HSE06 ΔSCF on r2SCAN+rVV10 geometries gives a Mo atom (bonded to 6 F, and to O of the surface) of intact adsorbed MoF6 on monoclinic HfO<sub>2</sub> with a fluorinated (001) face carrying bridging fluorine at an areal density of 7.6 nm⁻² (surface coverage 0.95 nm⁻²) (remark: not checked against measurements; one of several forms of this termination; the surface is metastable, as it has a lower form; partly dissociated, with a bond stretched by over 18%; at best metastable, as a reacted form is lower; less sure, as electrons probably drifted into a level that the hole pulls down; less sure for a transition metal in a compound) a core-level Mo 3d5/2 binding-energy shift (relative to Mo bonded to 6 F in gaseous MoF6) of -2.49 eV.

RPBE//rev-vdW-DF2 predicts that an adlayer of TiCp on Si/Ti-terminated Ti5Si3(0001) (supercell area of 1.44 nm²) (remark: not checked against measurements; the program warned about an electronic state) has a mean formation energy per adsorbate (0.7 per nm², against Ti(s), CH4(g) and H2(g)) of 4.40 eV, a mean formation energy per adsorbate (1.4 per nm², against Ti(s), CH4(g) and H2(g)) of 4.61 eV and a mean formation energy per adsorbate (2.8 per nm², against Ti(s), CH4(g) and H2(g)) of 4.80 eV.

PBEsol on r2SCAN geometries gives an osmium-on-nitrogen substitution (Os<sub>N</sub>) in tantalum nitride (space group P-6m2) (remark: not checked against measurements; may not be converged with the cell's size) a solution energy (against bulk Os and N2) of 12.23 eV.

B3LYP-D4/C-PCM gives the second transition state in the aqueous cleavage of the Ge-Ge bond of Ge(GeH3)(OH)2-GeH3 (a cluster model of germanium) by F⁻ (4 further explicit waters, etchant at 1 mol/L, associative path; at this point: Ge-Ge breaks) a Ge-Ge distance (bond to the leaving group) of 3.556 Å and a magnitude of the imaginary frequency of 54 cm-1.

HSE06 hybrid DFT predicts that an O vacancy holding one H in amorphous In-Hf-Zn oxide (In:Hf:Zn = 3:1:2) (mean over sites) (remark: a learned potential made the glass; not checked against measurements; the RPA puts such levels lower in energy; some of its traps are shallow in r2SCAN, and may ionise in a larger cell; at some sites another trap is over 1 eV lower) has a transition level below conduction band (+1/-1) of -0.43 eV and a transition level below conduction band (+1/-1, after any downhill hop at each charge) of -0.56 eV.

binary-encounter-Bethe (BEB) theory on G0W0 levels//ωB97X-D3(BJ) predicts that gaseous SiMe(NMe2)2 (name: bis(dimethylamido)(methyl)silicon) (remark: not checked against measurements) has an electron-impact ionization rate coefficient (Maxwellian electrons, kT = 2 eV) of 1.2e-15 m³/s, an electron-impact ionization rate coefficient (Maxwellian electrons, kT = 3 eV) of 7.1e-15 m³/s, an electron-impact ionization rate coefficient (Maxwellian electrons, kT = 5 eV) of 3.8e-14 m³/s and an electron-impact ionization rate coefficient (Maxwellian electrons, kT = 10 eV) of 1.8e-13 m³/s.

HSE06 on r2SCAN geometries gives an In atom (bonded to 5 O; 2.76 Å from the defect) at interstitial H (charge +1; as a hydroxyl; nearest metals Zn at 2.3 Å, Zn at 2.3 Å, Zn at 2.6 Å, In at 2.6 Å and In at 2.8 Å) in amorphous In-Zn oxide (In:Zn = 1:1) (remark: such values missed their lab check, which had only other elements; a learned potential made the glass) a quadrupole coupling C_Q of ¹¹⁵In of -164 MHz.

PBEsol + Kubo-Greenwood predicts that O atoms dispersed at random in the lattice interstices of cobalt (space group P6<sub>3</sub>/mmc) (concentration of 3.1 per 100 lattice sites, magnetic moments initialized parallel, no lattice vibrations, isotropic average, spin-up and spin-down channels conducting in parallel) (remark: not checked against measurements; spin mixing could raise it; functionals differ widely on it) has a residual resistivity of 37.6 μΩ cm and a residual resistivity per defect concentration of 12 μΩ cm per % of sites.

PBEsol at r2SCAN's lattice gives the silicon–titanium complex (Si<sub>N</sub>–Ti<sub>Si</sub>) in beta-silicon nitride (Cs geometry, charge q = +2) (remark: the ground state's spin is unsure) a bond length Si-N (the shortest at the defect) of 1.672 Å.

r2SCAN meta-GGA gives the vacancy–hydrogen complex (V<sub>O</sub>–H<sub>i</sub>) in alpha-beryllium oxide (charge -1, Cs symmetry, atom: the defect's H, with 3 Be as neighbours) an on-site force constant (stiffest axis, with all other atoms held) of 20.4 eV/Å², an on-site force constant (middle axis, with all other atoms held) of 9.95 eV/Å², an on-site force constant (softest axis, with all other atoms held) of 7.71 eV/Å² and a harmonic zero-point energy with H less that with D of 97 meV.

binary-encounter-Bethe (BEB) theory on G0W0 levels//ωB97X-D3(BJ) gives gaseous AlMe2(OPh) (name: dimethyl(phenoxo)aluminium) (remark: not checked against measurements) a total electron-impact ionization cross section at 10 eV of 0.456 Å², a total electron-impact ionization cross section at 12 eV of 1.46 Å², a total electron-impact ionization cross section at 15 eV of 4.11 Å², a total electron-impact ionization cross section at 20 eV of 9.71 Å², a total electron-impact ionization cross section at 30 eV of 17.7 Å² and a total electron-impact ionization cross section at 50 eV of 24.0 Å².

r2SCAN ΔSCF on HSE06 geometries predicts that an N atom (bonded to 2 Si at 1.60 to 1.64 Å with an angle of 131°; 1.8 Å from the defect's centre; 3.7 Å into the amorphous Si3N4 from the interface at the N face (000-1) of Al0.25Ga0.75N) at an N vacancy (charge -1; 2.3 Å into the amorphous Si3N4 from the interface at the N face (000-1) of Al0.25Ga0.75N) in a stack of Si<sub>3</sub>N<sub>4</sub> on polar-face Al<sub>0.25</sub>Ga<sub>0.75</sub>N (remark: atoms' shifts narrowly missed their lab check; one small model of the interface; includes a wider rearrangement of the stack; a bond of the stack has broken; a lower structure may be missing; includes this model's interface dipole) has a core-level N 1s binding-energy shift (relative to the mean line inside the Al0.25Ga0.75N without the defect) of -1.74 eV.

r2SCAN meta-GGA predicts that Cl bound to the Si vacancy in tantalum disilicide (space group P6<sub>2</sub>22) (Cl with 5 Ta and 7 Si neighbors) has a shortest Cl-Ta distance of 2.59 Å, a shortest Cl-Si distance of 2.71 Å and a distance of Cl from the nearest ideal Si site (a vacated one) of 0.11 Å.

HSE06 on r2SCAN geometries predicts that a Ga atom (bonded to 5 O; 2.53 Å from the defect) at interstitial H (charge -1; as a hydroxyl; nearest metals Ga at 2.5 Å, Ga at 2.5 Å, Ga at 2.8 Å, Ga at 2.9 Å and Ga at 3.1 Å) in a-Ga<sub>2</sub>O<sub>3</sub> (remark: such values missed their lab check; a learned potential made the glass; metals trap two of the electrons) has a quadrupole coupling C_Q of ⁷¹Ga of -22.8 MHz.

LAK on r2SCAN geometries predicts that an O atom (bonded to 2 In and 1 Ga; 2.88 Å from the defect) at an O vacancy with one H 2.2 Å away (charge -1; as H on metal; the missing O was bonded to 2 In and 1 Ga; the metals nearest to the vacant site are In at 1.4 Å, In at 1.9 Å, Ga at 2.9 Å, Zn at 3.0 Å and Ga at 3.1 Å) in amorphous InGaZnO4 of low density (5.53 g/cm³) (remark: such values missed their lab check; a learned potential made the glass; it may ionize in a larger cell; metals trap two of the electrons, and in HSE06 such forms are almost never as stable as charge +1) has a quadrupole coupling C_Q of ¹⁷O of 3.56 MHz.

HSE06 hybrid DFT predicts that an indium-on-carbon substitution (In<sub>C</sub>) in silicon carbodiimide nitride (space group Aea2) (remark: a charge may not be stable; not checked against measurements) has a zero phonon line (electron capture at charge 0) of 4.17 eV, a relaxation energy (electron capture at charge 0) of 1.12 eV, an emission peak if radiative (electron capture at charge 0) of 3.05 eV and an emission width at 300 K (electron capture at charge 0) of 0.71 eV.

HSE06 ΔSCF gives an O atom (bonded to 3 Hf at 2.03 to 2.16 Å; 4.6 Å from the defect's centre; 4.4 Å into the amorphous HfO2 from the interface) at a Si dangling bond (backed by three Si) with added O (charge -1; 0.1 Å into the amorphous HfO2 from the interface) in a stack of HfO<sub>2</sub>/Si(001) interface (remark: atoms' shifts narrowly missed their lab check; one small model of the interface) a core-level O 1s binding-energy shift (relative to the mean line inside the amorphous HfO2 without the defect) of -0.62 eV.

HSE06 hybrid DFT predicts that a zinc-on-silicon substitution (Zn<sub>Si</sub>) in zincblende Si<sub>0.5</sub>Ge<sub>0.5</sub> (an ordered alloy, charge -1, spin 1/2, about Cs symmetry, nucleus: Si with 4 Ge at 2.40 to 2.41 Å, 6.05 Å from the atom with the most spin, mean of 2 alike) (remark: probably depends on the cell's size; the isotropic part lacks core polarization) has an isotropic ²⁹Si hyperfine coupling a of -9.91 MHz and an axial ²⁹Si hyperfine coupling b (A∥ = a + 2b) of -4.29 MHz.

optB88-vdW//rev-vdW-DF2 predicts that the reaction Me-amd* → CH3NC(CH3)NCH2* + H* on Ru(10-15) precovered with 23.6 B per nm² (1.35 nm² cell, Me-amd: N,N'-dimethylacetamidinate) (remark: the same calculation in rev-vdW-DF2 missed its lab check on clean surfaces' barriers; the surface itself rearranges; the barrier may be far too high, as the path may not begin at the reactant's lowest pose; the search may have missed a lower arrangement of the layer; the barrier may be too low, as DFT didn't follow the whole path) has a reverse activation barrier from the separately adsorbed products of 2.22 eV.

r2SCAN meta-GGA gives an O atom (bonded to 2 Ga and 1 Zn; to 1 Ga and 2 Zn without the defect; 2.78 Å from the defect) at an O vacancy with one H 2.2 Å away (charge -1; as H on metal; the missing O was bonded to 1 Ga and 2 Zn; the metals nearest to the vacant site are In at 1.6 Å, In at 1.8 Å, Ga at 2.5 Å, Zn at 2.6 Å and Zn at 3.2 Å) in amorphous mixed oxide of indium, gallium and zinc in the atomic proportions 2:1:3 (remark: not checked against measurements; a learned potential made the glass; the structure isn't a minimum in HSE06; metals trap two of the electrons, and in HSE06 such forms are almost never as stable as charge +1; includes a lasting rearrangement of the glass; without the cell's charged background, about 0.2 eV higher per unit of positive charge; with the core hole its sign may differ) an initial-state O 1s binding-energy shift (relative to its element's mean in the defect-free film) of -0.33 eV and an initial-state O 1s binding-energy shift (relative to the same atom without the defect) of 0.11 eV.

rev-vdW-DF2 predicts that the bond-breaking step H<sub>2</sub>O* → OH* + hydrogen adatom on molybdenum (321) with a preadsorbed CH<sub>2</sub>CHCH<sub>2</sub> density of 2.7 nm⁻² (supercell area of 1.11 nm²) (remark: this method missed its lab check on clean surfaces' barriers) has a reverse activation barrier from the separately adsorbed products of 1.99 eV and an energy of the transition state less that on the clean surface, both relative to the gas of 0.18 eV.

r2SCAN+rVV10//rev-vdW-DF2 gives the reaction Cu(CH3CH(CH3)NC(CH3)NC(CH3)CH3)* → Cu* + CH3CH(CH3)NC(CH3)NC(CH3)CH3* on Al/Cu-terminated θ-CuAl2(101) (remark: the same calculation in rev-vdW-DF2 missed its lab check; the top lies below the separated reactants or products) an activation barrier from the adsorbed reactant of -0.03 eV.

r2SCAN meta-GGA gives an O atom (bonded to 1 In and 2 Ga; 3.63 Å from the defect) at an O vacancy holding one H (charge -1; as H on metal; the missing O was bonded to 1 In and 2 Ga; nearest metals Ga at 1.7 Å, In at 2.0 Å, Ga at 3.0 Å, Ga at 3.5 Å and Ga at 3.5 Å) in non-crystalline In-Ga oxide of metal composition In:Ga = 1:1 (remark: not checked against measurements; a learned potential made the glass; it may ionize in a larger cell; metals trap two of the electrons, and in HSE06 such forms are almost never as stable as charge +1; includes a lasting rearrangement of the glass; without the cell's charged background, about 0.2 eV higher per unit of positive charge; with the core hole its sign may differ) an initial-state O 1s binding-energy shift (relative to its element's mean in the defect-free film) of 0.49 eV and an initial-state O 1s binding-energy shift (relative to the same atom without the defect) of 0.33 eV.

r2SCAN on HSE06 geometries predicts that the hafnium–nitrogen complex (Hf<sub>Y</sub>–N<sub>O</sub>) in C-type yttria (charge -1, spin 1/2, on the Y site with 6 O at a mean 2.28 Å, about C1 symmetry, nucleus: N with 1 Hf at 2.03 Å and 3 Y at 2.31 to 2.34 Å, part of the defect, 5.4 Å from the atom with the most spin) has a net spin on the atom (in its Voronoi cell) of 0.000 electrons.

HSE06-D3(BJ)//r2SCAN+rVV10 with a ωB97M-V cluster correction gives the reaction Si-H* + SiH3Me → Si-SiH2Me* + H2 (ligand exchange on a hydrogen-ended surface) on Si(100)-(2×1) with a monolayer of hydrogen (one H on every dimerized Si) (cell area 1.18 nm²) (remark: not checked against measurements; a lower path may exist) an activation barrier (from the adsorbed state) of 2.74 eV, a transition-state energy (relative to the separated reactants) of 2.42 eV and an overall barrier (largest rise from any state to a later one, desorption included) of 2.74 eV.

r2SCAN meta-GGA gives a Ga atom (bonded to 6 O; 3.27 Å from the defect) at an O vacancy holding two H (charge 0; as two H on metals; the missing O was bonded to 1 In and 2 Ga; nearest metals Ga at 2.0 Å, In at 2.0 Å, Ga at 2.4 Å, Ga at 3.0 Å and Ga at 3.2 Å) in non-crystalline In-Ga oxide of metal composition In:Ga = 1:5 (remark: such values missed their lab check; a learned potential made the glass) a quadrupole coupling C_Q of ⁷¹Ga of -17.6 MHz and a field-gradient asymmetry η of 0.50.

LAK on r2SCAN geometries gives Cd-doped InAlP<sub>2</sub> (P-4m2, 1.4×10²¹ cm⁻³, 12.5% of In sites substituted) (ordered alloy, periodic dopants in charge state q = 0, undoped lattice parameters from r2SCAN, w/o SOC) (remark: not checked against measurements) a Fermi level below the valence band edge (undoped host with as many holes in rigid bands) of 0.282 eV and a density of states at the Fermi level (undoped host with as many holes in rigid bands) of 9.7e+21 per eV per cm³.

DFT (PBEsol) predicts that an adsorbed Cu monomer at a type-B step (triangular microfacet) on Ag(111) (remark: the same calculation in r2SCAN+rVV10 missed its lab check on barriers) has a hopping barrier on the upper terrace of 0.088 eV, a hopping barrier along the step's foot of 0.324 eV, a barrier for descending the step by a hop, from its upper edge of 0.444 eV, a Ehrlich-Schwoebel barrier by a hop (descent saddle less terrace saddle) of 0.355 eV, a barrier for descending the step by exchange, from its upper edge of 0.164 eV and a Ehrlich-Schwoebel barrier by exchange (descent saddle less terrace saddle) of 0.075 eV.

PBEsol ΔSCF on HSE06 geometries gives an O atom (bonded to 2 Zr at 1.97 to 2.00 Å with an angle of 142°; 5.4 Å from the defect's centre; 5.1 Å into the amorphous ZrO2 from the other interface) at an O vacancy (charge 0; 1.8 Å into the amorphous ZrO2 from the interface) in a stack of amorphous ZrO2 on amorphous Al2O3 (remark: atoms' shifts narrowly missed their lab check; one small model of the interface) a core-level O 1s binding-energy shift (relative to the mean line inside the amorphous ZrO2 without the defect) of -0.41 eV, an initial-state part of the O 1s shift (relative to the mean line inside the amorphous ZrO2 without the defect) of -0.29 eV and a final-state (screening) part of the O 1s shift (relative to the mean line inside the amorphous ZrO2 without the defect) of -0.12 eV.

TASK on r2SCAN geometries gives cubic BN (F-43m) with a 1.56% Zn fraction on the B sublattice (1.3×10²¹ cm⁻³) (neutral dopants in a periodic supercell, undoped r2SCAN lattice parameters, without SOC) (remark: not checked against measurements; its carriers are neither clearly free nor bound) a shift of the conduction band edge on doping (aligned at the host's cores) of 0.063 eV, a spectral weight kept by the conduction band edge of 98 %, a share of the conduction band edge on Zn of 2.3 % and a spin splitting of the conduction band edge (minority minus majority) of 0.003 eV.

r2SCAN meta-GGA predicts that interstitial H near the HfO<sub>2</sub>/In-terminated InP(001) interface (0.5 Å into the amorphous HfO2 from interface 2, the lower cation-terminated (001) face of InP against HfO2, bonded to 1 H at charge +1, bonded to 1 Hf + 1 In at charge -1, Fermi level at the VBM of InP, against H2 molecules) (remark: one site in one model; the defect moves or rebonds away from this site; a charge may be bound only by the small cell; not checked against measurements) has a formation energy (charge 0) of 0.16 eV.

r2SCAN meta-GGA gives an O vacancy with added N near the interface of amorphous HfO2 on amorphous SiO2 (1.5 Å into the amorphous SiO2 from interface 1) (remark: one site in one model; the same calculation in HSE06 missed its lab check) a transition level above valence band of amorphous HfO2 (+1/-1) of 1.00 eV.